Formula, Case, Method, Remark, "Segregation energy at the most stable site, relative to a substitutional site in bulk Rh (negative = favorable segregation) [eV]"
scandium at the [1-10] tilt Σ11 (113) symmetric coincidence-site-lattice grain boundary in FCC Rh, one impurity atom per 0.84 nm², DFT (PBEsol), the same calculation in r2SCAN missed its lab check, -0.27